ordered In0.4Ga0.6As in No. 5 (-3.6% strain along the [100] axis, no transverse cell relaxation) was studied in PBE+D3, where its strain energy equals 10.67 meV/atom and its σ (uniaxial, tension positive) equals -3.932 GPa.

Within MACE-MPA-0 (machine-learned potential), cubic SrTiO3 in Pm-3m (-4.5% biaxial strain in the (001) plane, other dimensions held) is found to have a strain energy of 74.92 meV/atom and a mean in-plane normal stress in the tension-positive convention of -24.59 GPa.

RuPdGe2 in No. 31 ((100) plane strained biaxially by +0.75%) was studied in DFT-PBE, where its strain energy equals 1.505 meV/atom and its mean in-plane normal stress in the tension-positive convention equals 2.071 GPa.

ordered Mg0.875Zn0.125O in No. 10 ((010) plane strained biaxially by +1.5%) was studied in MACE-MPA-0+D3(BJ) (machine-learned potential), where its strain energy equals 4.691 meV/atom and its mean in-plane normal stress in the tension-positive convention equals 5.217 GPa.

Ba4GaTaO8 in No. 12 (+1.2% axial strain in the [100] direction) was studied in DFT-PBE, where its strain energy equals 0.766 meV/atom and its σ (uniaxial, tension positive) equals 1.342 GPa.

Within rigid-ion Morse (force field), BaSr2Ti3O9 in P4/mmm (+3% uniaxial strain along [110]) is found to have a strain energy of 8.069 meV/atom and a σ (uniaxial, tension positive) of 6.843 GPa.

Within SevenNet-0 (machine-learned potential), GeSi2 in C2/m (-4.5% biaxial strain in the (001) plane) is found to have a strain energy of 40.53 meV/atom and a mean in-plane normal stress in the tension-positive convention of -6.791 GPa.

Within DFT-PBE, monoclinic hafnium(IV) oxide in No. 14 (-1.5% axial strain in the [100] direction) is found to have a strain energy of 1.997 meV/atom and a σ (uniaxial, tension positive) of -3.400 GPa.